First-principles data

With PBEsol+DMFT, we obtain for Na2RuBr6 (R-3, #148) a largest lasting moment of a d shell in the paramagnet of 1.813 μB and a largest instantaneous moment of a d shell of 2.194 μB.

Calculations on Ru2AlSi2 (P-3m1) with PBEsol+DMFT yield a largest lasting moment of a d shell in the paramagnet of 0.080 μB, a largest instantaneous moment of a d shell of 1.386 μB and a mass enhancement of the quasiparticles of 1.099.

Calculations on Ta5NbN6 (P-6) with PBEsol+DMFT yield a largest lasting moment of a d shell in the paramagnet of 0.000 μB, a largest instantaneous moment of a d shell of 1.573 μB and a mass enhancement of the quasiparticles of 1.013.

With PBEsol+DMFT, we obtain for CaCuO2 (P4/mmm) (+1.5% uniaxial strain along [110]) a largest lasting moment of a d shell in the paramagnet of 0.242 μB, a largest instantaneous moment of a d shell of 0.793 μB and a mass enhancement of the quasiparticles of 2.102.

With PBEsol+DMFT, we obtain for AuPdSn (F-43m, #216) a largest lasting moment of a d shell in the paramagnet of 0.018 μB, a largest instantaneous moment of a d shell of 0.667 μB and a mass enhancement of the quasiparticles of 1.018.

With PBEsol+DMFT, we obtain for Ca2Mn2Rh2As3P (C2) a largest lasting moment of a d shell in the paramagnet of 0.890 μB, a largest instantaneous moment of a d shell of 2.181 μB and a mass enhancement of the quasiparticles of 1.697.

Calculations on Ba2CuSeO6 (Fm-3m) with PBEsol+DMFT yield a largest lasting moment of a d shell in the paramagnet of 0.887 μB and a largest instantaneous moment of a d shell of 0.968 μB.

Calculations on Hf2TiS4Se2 (P3m1, #156) with PBEsol+DMFT yield a largest lasting moment of a d shell in the paramagnet of 0.044 μB and a largest instantaneous moment of a d shell of 1.437 μB.

Calculations on TaVSi2As2 (P4mm, #99) with PBEsol+DMFT yield a largest lasting moment of a d shell in the paramagnet of 0.120 μB, a largest instantaneous moment of a d shell of 1.798 μB and a mass enhancement of the quasiparticles of 1.105.

With PBEsol+DMFT, we obtain for ordered NiS0.5Te0.5 (P-4m2, #115) a largest lasting moment of a d shell in the paramagnet of 0.126 μB, a largest instantaneous moment of a d shell of 1.045 μB and a mass enhancement of the quasiparticles of 1.389.

With PBEsol+DMFT, we obtain for cubic Laves phase ZrNi2 a largest lasting moment of a d shell in the paramagnet of 0.062 μB, a largest instantaneous moment of a d shell of 1.050 μB and a mass enhancement of the quasiparticles of 1.202.

With PBEsol+DMFT, we obtain for Ti3Ru (Fm-3m, #225) a largest lasting moment of a d shell in the paramagnet of 0.673 μB, a largest instantaneous moment of a d shell of 1.771 μB and a mass enhancement of the quasiparticles of 1.389.

Calculations on NbW5Mo2 (I4/mmm, #139) with PBEsol+DMFT yield a largest lasting moment of a d shell in the paramagnet of 0.066 μB, a largest instantaneous moment of a d shell of 1.719 μB and a mass enhancement of the quasiparticles of 1.030.

Calculations on Ta3Mo2 (R-3m, #166) with PBEsol+DMFT yield a largest lasting moment of a d shell in the paramagnet of 0.008 μB, a largest instantaneous moment of a d shell of 1.710 μB and a mass enhancement of the quasiparticles of 1.026.

Calculations on LaFe2SbAs (Cmcm) with PBEsol+DMFT yield a largest lasting moment of a d shell in the paramagnet of 0.991 μB, a largest instantaneous moment of a d shell of 1.979 μB and a mass enhancement of the quasiparticles of 2.052.

With PBEsol+DMFT, we obtain for VIr3 (Pm-3m) a largest lasting moment of a d shell in the paramagnet of 0.147 μB, a largest instantaneous moment of a d shell of 1.818 μB and a mass enhancement of the quasiparticles of 1.092.

Calculations on SrTiPt2Al (I-4m2) with PBEsol+DMFT yield a largest lasting moment of a d shell in the paramagnet of 0.306 μB, a largest instantaneous moment of a d shell of 1.625 μB and a mass enhancement of the quasiparticles of 1.137.

With PBEsol+DMFT, we obtain for C15 GdNi2 a largest lasting moment of a d shell in the paramagnet of 0.055 μB, a largest instantaneous moment of a d shell of 1.024 μB and a mass enhancement of the quasiparticles of 1.248.

Calculations on L12 Ni3Co (Pm-3m, #221) with PBEsol+DMFT yield a largest lasting moment of a d shell in the paramagnet of 1.418 μB, a largest instantaneous moment of a d shell of 1.796 μB and a mass enhancement of the quasiparticles of 3.170.

With PBEsol+DMFT, we obtain for ordered Ta0.5Nb0.5N (Pmc2_1, #26) a largest lasting moment of a d shell in the paramagnet of 0.033 μB, a largest instantaneous moment of a d shell of 1.584 μB and a mass enhancement of the quasiparticles of 1.049.

With PBEsol+DMFT, we obtain for NbRh2Al3 (P4/mmm) (-2% biaxial strain in the (001) plane) a largest lasting moment of a d shell in the paramagnet of 0.097 μB, a largest instantaneous moment of a d shell of 1.711 μB and a mass enhancement of the quasiparticles of 1.093.

Calculations on LiRhS2 (P-3m1) with PBEsol+DMFT yield a largest lasting moment of a d shell in the paramagnet of 0.000 μB and a largest instantaneous moment of a d shell of 1.161 μB.

Calculations on RuPt3 (Pmmm, #47) with PBEsol+DMFT yield a largest lasting moment of a d shell in the paramagnet of 0.336 μB, a largest instantaneous moment of a d shell of 1.634 μB and a mass enhancement of the quasiparticles of 1.137.

With PBEsol+DMFT, we obtain for MgZrRu4 (F-43m, #216) (+1% (001) biaxial strain) a largest lasting moment of a d shell in the paramagnet of 0.193 μB, a largest instantaneous moment of a d shell of 1.553 μB and a mass enhancement of the quasiparticles of 1.253.

Calculations on CoB (Pnma) (+1.5% biaxial strain in the (010) plane) with PBEsol+DMFT yield a largest lasting moment of a d shell in the paramagnet of 0.040 μB, a largest instantaneous moment of a d shell of 1.412 μB and a mass enhancement of the quasiparticles of 1.302.

With PBEsol+DMFT, we obtain for ReFe2Ni (P4/mmm, #123) (P = 2.5 GPa) a largest lasting moment of a d shell in the paramagnet of 0.902 μB, a largest instantaneous moment of a d shell of 2.004 μB and a mass enhancement of the quasiparticles of 2.257.

With PBEsol+DMFT, we obtain for FeCo2NiN (P4/mmm) a largest lasting moment of a d shell in the paramagnet of 2.135 μB and a largest instantaneous moment of a d shell of 2.526 μB.

Calculations on V2CN (P-6m2) with PBEsol+DMFT yield a largest lasting moment of a d shell in the paramagnet of 0.151 μB, a largest instantaneous moment of a d shell of 1.738 μB and a mass enhancement of the quasiparticles of 1.240.

With PBEsol+DMFT, we obtain for TiPt2Se5Te (Cm, #8) a largest lasting moment of a d shell in the paramagnet of 0.000 μB and a largest instantaneous moment of a d shell of 1.484 μB.

With PBEsol+DMFT, we obtain for HfAuNiZn (F-43m, #216) a largest lasting moment of a d shell in the paramagnet of 0.106 μB, a largest instantaneous moment of a d shell of 0.986 μB and a mass enhancement of the quasiparticles of 1.200.

Calculations on Sc2TiS4 (Cmmm, #65) with PBEsol+DMFT yield a largest lasting moment of a d shell in the paramagnet of 0.623 μB, a largest instantaneous moment of a d shell of 1.607 μB and a mass enhancement of the quasiparticles of 1.493.

With PBEsol+DMFT, we obtain for L21 TiNi2Ga a largest lasting moment of a d shell in the paramagnet of 0.105 μB, a largest instantaneous moment of a d shell of 1.600 μB and a mass enhancement of the quasiparticles of 1.304.